At the PBEsol level, monoclinic ordered Cd0.4Zn0.6S(100) surface (C2) (8.8 Å thick) shows a computed band gap of 1.28 eV.
According to PET-OMAD-S (machine-learned potential), the (110) surface of W5Mo (P4/mmm) (6.7 Å film) has a surface energy of 3.46 J/m².
At the MS1 level, the Rb_Au[0] defect in tetragonal Au1 O2 Po1 Rb5 (P4/mmm) (36-site supercell, all Δμ = 0 relative to the elemental phases) (remark: doubtful: it includes the strain energy of another functional's geometry) shows a formation energy of 1.92 eV.
According to r²SCAN+D4, the (101) surface of BaIn2Te4 (P4/nbm) (13.6 Å film) has an ionization energy of 5.43 eV.
According to HSE06, the Pt_Ir defect in hexagonal Ir3 Mo1 (P63/mmc) (1 out of 18) has a density of states within about 0.4 eV of the Fermi level of 0.497 states/eV per atom.
At the LDA level, orthorhombic Ag1 Au1 K2 O4(010) surface (Amm2) (10.7 Å thick) shows an ionization energy of 4.05 eV.
At the SevenNet-0 (machine-learned potential) level, Ga5PAs2Sb2 (I-4m2) shows a shear modulus (Hill average) of 19.32 GPa, a Young's modulus (Hill average) of 51.31 GPa, an elastic constant C11 of 77.82 GPa, an elastic constant C12 of 30.18 GPa, an elastic constant C13 of 39.72 GPa and an elastic constant C33 of 73.69 GPa.
At the PBEsol level, the Va_Cu[0] defect (site 4 of 5) in orthorhombic Cu10 In1 La1 (Pmmm) (24-site supercell, all Δμ = 0 relative to the elemental phases) shows a formation energy of 0.66 eV.
At the r2SCAN level, monoclinic Fe1 Mn2(100) surface (C2/m) (4.3 Å thick) shows a work function of 4.51 eV.
According to HSE06, trigonal Ca1 Sn2 Te3(11-20) surface (P-3m1) (11.1 Å thick) has an ionization energy of 4.42 eV.
According to r²SCAN+SOC, monoclinic ordered Hf0.4Zr0.6C(100) surface (C2/m) (19.0 Å thick) (remark: doubtful: it includes the strain energy of another functional's geometry) has a surface energy of 3.92 J/m².
At the r2SCAN level, trigonal Al2 Co3 Mn1 (P-3m1) shows a density of states within about 0.4 eV of the Fermi level of 0.544 states/eV per atom, a spin polarisation near the Fermi level of 33.93 % and a largest spin moment on one atom of 3.150 μB.
According to r²SCAN+rVV10, the (110) surface of Au5Ag4Al (P4/mmm) (4.2 Å film) has a work function of 4.75 eV.
At the GFN1-xTB (tight binding) level, tetragonal Cu2 I4 Mg1 (I-42m) shows a shear modulus (Hill average) of 10.75 GPa, a Young's modulus (Hill average) of 27.31 GPa, an elastic constant C11 of 28.38 GPa, an elastic constant C12 of 16.74 GPa, an elastic constant C13 of 14.63 GPa and an elastic constant C33 of 30.06 GPa.
At the PBEsol+DMFT level, trigonal Ba1 O6 Ru2 (P-31m) shows a largest lasting moment of a d shell in the paramagnet of 0.743 μB, a largest instantaneous moment of a d shell of 1.827 μB and a mass enhancement of the quasiparticles of 1.837.
At the revTPSS level, Cs2SrGe2Se4 (C2/m) shows an electron effective mass of 0.33 electron masses.
According to PBEsol, rhombohedral Pb2 S3 Se1 Sn2 (R-3m) has a shear modulus (Hill average) of 32.77 GPa, a Young's modulus (Hill average) of 82.94 GPa, an elastic constant C11 of 100.2 GPa, an elastic constant C12 of 30.44 GPa, an elastic constant C13 of 46.02 GPa and an elastic constant C33 of 85.37 GPa.
According to PET-MAD-S 1.6 (machine-learned potential), trigonal Bi1 Cs2 F6 (P-3m1) has a lowest optical phonon at the zone centre (negative if imaginary) of 60.40 cm⁻¹.
According to MS-B86bl, Li2InSbSe4 (I-4m2) has a volume of 22.7 Å³ per atom.
At the PBEsol level, tetragonal Mn1 Se4 Yb2 (I41/amd) (remark: doubtful) shows a density of states within about 0.4 eV of the Fermi level of 2.455 states/eV per atom and a spin polarisation near the Fermi level of 65.43 %.
At the r2SCAN level, a neutral Cd vacancy (site 5 of 5) in MgCd5S6 (P3m1) (48-atom cell, from the pure elements) shows a formation energy of 4.78 eV.
According to r2SCAN, triclinic Ni2 Pd13(010) surface (P-1) (12.6 Å thick) has a surface energy of 1.76 J/m².
At the SevenNet-l3i5 (machine-learned potential) level, beta-platinic oxide(100) surface (Pnnm) (13.4 Å thick) shows a surface energy of 1.33 J/m².
At the r²SCAN+rVV10 level, Ca2MnSbO6 (C2/m) (remark: not the ground state) shows a largest spin moment on one atom of 3.427 μB.
At the PBEsol level, hexagonal Co4 Fe1 Pt1(10-10) surface (P6/mmm) (3.5 Å thick) shows a surface energy of 2.55 J/m².
According to r2SCAN, the Ag_Pt defect in tetragonal Cu1 Pt2 Y1 (P4/mmm) (1 out of 16) has a density of states within about 0.4 eV of the Fermi level of 0.219 states/eV per atom.
According to PET-OMAD-S (machine-learned potential), trigonal Al1 B1 P1 Sb1 (P3m1) has a volume of 19.2 Å³ per atom.
At the sX-LDA level, NaLiTe (P4/nmm) shows a computed band gap of 2.59 eV.
At the PBEsol level, the Sc_Cu defect (site 2 of 2) in triclinic Cu3 Nb2 O8 (P-1) (16.7% Sc substitution) (remark: not the ground state) shows a largest spin moment on one atom of 0.565 μB.
At the r2SCAN level, the Se_i[0] defect in tetragonal Al2 Mg1 Se4 (I-4) (56-site supercell, all Δμ = 0 relative to the elemental phases) shows a formation energy of 1.80 eV.
At the PBEsol level, a neutral Cl vacancy in Rb2AgBr3Cl (Amm2) (28-atom cell, from the pure elements) shows a formation energy of 1.14 eV.
According to r²SCAN+rVV10, Pd substituting for Pt in Hf6PtBi (Pm-3) (1 in 4) has a density of states within about 0.4 eV of the Fermi level of 0.781 states/eV per atom.